Computed values

* triclinic CaGe₂O₅, +2% (100) biaxial strain, out-of-plane dimension fixed: r2SCAN+D3(BJ)-ATM theoretical VBM–CBM gap 3.10 eV